Calculated properties

| Crystal | Space group | Case | Theory | Remark | Result |
|---|---|---|---|---|---|
| As3B7P2Sb2 | R3m, no. 160 | - | r2SCAN meta-GGA | - | theoretical minimum vertical band gap 1.515 eV |
| MgSTe3Zn3 | R3m, no. 160 | on the lattice of CdZn3STe3 | r2SCAN+D3(BJ)-ATM | without LO-TO splitting | highest-frequency Γ mode without LO–TO splitting 326 1/cm |
| lithium thiogallate | I-42d, no. 122 | - | DFT (PBEsol) | - | formation energy from the elements -1.05 eV/atom |
| RhCu2 | I4/mmm | - | vdW-DF2 | - | V/N 14.0 Å3/atom |
| PbSiSn8 | I-4, no. 82 | - | r2SCAN meta-GGA | - | N(E) within ~0.2 eV of EF 0.031 states/eV per atom |
| Cl3F | Cmc21, no. 36 | at 4 GPa | r2SCAN meta-GGA | - | theoretical band-gap energy 2.63 eV |
| CdLi2SnTe4 | I-4, no. 82 | - | SOGGA11 | - | CBM effective mass 0.63 m₀ |
| Co3PtSr2 | R-3m, no. 166 | - | DFT (PBEsol) | - | C13 65.95 GPa; C33 137.6 GPa; C44 34.98 GPa; maximum site-projected spin moment 1.461 μ_B; VRH Poisson's ratio 0.336; aggregate compressional wave velocity VP 3.997 km/s |